Calculated properties

Compound, System, Functional, Remark, Result
the gas-phase protolysis Pt(CH3O)Cl(CO)2 + CH3OH → Pt(CH3O)2(CO)2 + HCl, -, ωB97X-D3(BJ), -, S(TS) − ΣS(isolated starting reactants) at 298 K and 1 bar for step 1 of 2 on the singlet path -168.6 J/(mol K); zero-point vibrational energy (ZPVE) of the transition state relative to the separated reactants for singlet step 1 of 2 2.7 kJ mol⁻¹
gas-phase ligand exchange Ni(Me-amd)2 + BH3 → NiH(Me-amd) + BH2N(C(CH3)(NCH3))(CH3), "Me-amd: N,N'-dimethylacetamidinate", ωB97X-D3(BJ), spin-contaminated, S(TS) − ΣS(isolated starting reactants) at 298 K and 1 bar for step 1 of 2 on the singlet path -162.5 J/(mol K); zero-point vibrational energy (ZPVE) of the transition state relative to the separated reactants for singlet step 1 of 2 16.8 kJ mol⁻¹
gas-phase oxidative addition Rh(MeCp) + PH3 → RhH(MeCp)(PH2), -, ωB97X-D3(BJ), -, "transition-state entropy at 298 K and 1 bar relative to the separated reactants, triplet path, step 2 of 2 -151.6 J/(mol K); zero-point energy contribution to the TS enthalpy, step 2 of 2, triplet path, relative to isolated reactants 2.2 kJ mol⁻¹"
vapor-phase conversion of In(CH3)3 and TiCl4 into In(CH3)2Cl and Ti(CH3)Cl3 by exchange of ligands, -, ωB97X-D3(BJ), -, "entropy of activation at 298 K and 1 bar from the separated reactants, singlet pathway -183.1 J/(mol K); ΔZPE‡, singlet, vs. separated reactants 5.6 kJ mol⁻¹"